Simulation summary

crystal, method, remark, ΔE_sub of F relative to the most stable F state there [eV], interstitial F energy relative to the most stable F site there [eV]
bulk diffusion of F in Mo, PBEsol, the same calculation in r2SCAN missed its lab check, 0.00, 0.41